wurtzite Al0.67Sc0.33N(0001) thin-film capacitor with its top and bottom Pt(111) electrodes shorted together, 16 cation planes thick, ordered alloy with zigzag chains of the rarer cation, fcc Pt strained to fit the film, abrupt single-domain model, at the interface that the polarization points away from by r2SCAN+rVV10 (remark: not checked against measurements) => density of atomic contacts across the interface between film-side N and electrode-side Pt 10.9 per nm², shortest N(film)–Pt(electrode) distance 2.09 angstrom, ⟨d⟩ of N(film)–Pt(electrode) contacts 2.12 angstrom, density of atomic contacts across the interface between film-side Sc and electrode-side Pt 14.5 per nm², shortest Sc(film)–Pt(electrode) distance 2.66 angstrom, ⟨d⟩ of Sc(film)–Pt(electrode) contacts 3.32 angstrom